compound; symmetry; theory; band gap of the r2SCAN starting point for G0W0 [eV]
Mg4HgO5; C2/m; derived from DFT (r2SCAN); 1.95
Ca4CdS5; R3m; derived from DFT (r2SCAN); 2.49
barium metatantalate (BaTa2O6); P-31m; derived from DFT (r2SCAN); 4.88
strontium orthoplumbate (Sr2PbO4); Pbam; derived from DFT (r2SCAN); 1.87
AcGaO3; R-3c; derived from DFT (r2SCAN); 3.85
wurtz-kesterite copper zinc silicon sulfide; -; derived from DFT (r2SCAN); 2.13
Sr5Nb4O15; P-3c1; derived from DFT (r2SCAN); 3.47
Cu2InAlS4; I-4; derived from DFT (r2SCAN); 1.18